DFT results

With r2SCAN+rVV10//rev-vdW-DF2, we obtain for the reaction of CuCl* with H* forming Cu* and HCl* on Cu(111) (remark: this method puts whole depositions too far uphill) a reaction energy with each species adsorbed separately of 1.54 eV. Calculations on decomposition of surface-bound CH3C to surface CH3 and a C adatom on Si-terminated tetragonal WSi2(112) with r2SCAN+rVV10//rev-vdW-DF2 (remark: not checked against measurements; the surface itself rearranges) yield a reaction energy with each species adsorbed separately of 0.34 eV. Calculations on the reaction (Cp)* → CHCHCHCHCH* on Al-terminated θ-CuAl2(001) with optB88-vdW//rev-vdW-DF2 (remark: not checked against measurements) yield a reaction energy with each species adsorbed separately of -0.01 eV. With HSE06-D3(BJ)//r2SCAN+rVV10, we obtain for the reaction O-H* + Mo(NtBu)2(NMe2)2 → O-Mo(NtBu)2(NMe2)* + HNMe2 (Mo(NtBu)2(NMe2)2 = bis(tert-butylimido)bis(dimethylamido)molybdenum) on amorphous Ta2O5 with 4.7 OH per nm² (1.27 nm² cell) (remark: not checked against measurements; one patch of a glass that a learned potential made; the slab has a lower form) a reaction energy with the products still adsorbed, referenced to the separated reactants of -2.51 eV, a reaction energy including product desorption, relative to the separated reactants of -1.58 eV and an E_des of the gaseous product of 0.93 eV. With r2SCAN+rVV10//rev-vdW-DF2, we obtain for the elementary step SiH(CH3)3* + * → Si(CH3)3* + H* on Ir(111) (remark: not checked against measurements) a reaction energy with each species adsorbed separately of -1.70 eV. Calculations on SiH3SiH2(ads) → SiH3(ads) + SiH2(ads) on IrSi(011) with Si termination, axes b < a < c with rev-vdW-DF2 (remark: not checked against measurements; an adsorbate has partly split) yield a reaction energy with each species adsorbed separately of -0.74 eV. Calculations on breakdown of CCCC already adsorbed on Si-terminated NbSi2(10-12) into CCC* and adsorbed C with RPBE//rev-vdW-DF2 (remark: not checked against measurements; the surface itself rearranges) yield a reaction energy with each species adsorbed separately of 0.48 eV. With optB88-vdW//rev-vdW-DF2, we obtain for the elementary step CH3CHO* + * → CH3CO* + H* on Ru(10-15) (remark: not checked against measurements) a reaction energy with each species adsorbed separately of -0.30 eV. Calculations on CH2CCHCHCHCHCC(ads) → CH2CCHCH(ads) + CHCHCC(ads) on PtSi(011) with Si termination, axes b < a < c with r2SCAN+rVV10//rev-vdW-DF2 (remark: not checked against measurements) yield a reaction energy with each species adsorbed separately of -0.32 eV. With r2SCAN+rVV10, we obtain for the reaction H2(g) + Cl* → H* + HCl(g) (exchange with a surface group; the two bonds swap partners) at a surface C atom at a step's edge on stepped 4H-SiC(0001) surface with bilayer steps, H-terminated except at the reaction site (H adsorbed on a neighbouring C atom, 2.62 nm² slab cell) (remark: not checked against measurements; other bonds change too) an E_rxn (separated products vs. separated reactants) of -1.20 eV, a reaction energy excluding product desorption (separated reactants to adsorbed products) of -1.40 eV and a desorption energy of the gas-phase product of 0.20 eV. With r2SCAN+rVV10//rev-vdW-DF2, we obtain for the ring-opening step cyclo[CCHCHCHCH]* → CHCHCHCCH* on Hf/N-terminated HfN(100) (remark: not checked against measurements; the program warned about an electronic state) a reaction energy with each species adsorbed separately of 1.18 eV. Calculations on the reaction CNH* → NH* + C* on Co/Si-terminated CoSi2(110) with RPBE//rev-vdW-DF2 (remark: not checked against measurements) yield a reaction energy with each species adsorbed separately of -0.19 eV.